Compound  System  Method  Remark  Result
Ti at the (10-13)[1-210] symmetric tilt grain boundary in hcp Ru  substituting for Ru, 2.25 solute atoms per nm²  r2SCAN + Landauer transport  this method missed its lab check on pure metals' clean boundaries; may not be converged  specific resistance added to the clean boundary's 0.12 fΩ m²; specific resistance 0.439 fΩ m²; mean electron reflection probability 43.5 %; Landauer conductance per area 0.9921 ×10¹⁵ S/m²
bare Si(100), with buckled dimers (p(2×2))  methylsilane adsorbed, 1.18 nm² cell, gas at 10 Pa  transition-state theory on rev-vdW-DF2//r2SCAN+rVV10  this method missed its lab check on desorption  log10 of the equilibrium fractional coverage by the intact molecule, ignoring reactions (250 °C) -6.7